Formula  Space group  Theory  E_f [eV/atom]
C17H16O2  P-1, triclinic  r2SCAN+rVV10  -0.13
Au6Ag  P4/mmm, tetragonal  r2SCAN  0.02
LiCeBrCl4  C2/m  r2SCAN+rVV10  -2.09
Cu3Rb4Br10  I4/mmm, tetragonal  r2SCAN+U+rVV10  -1.17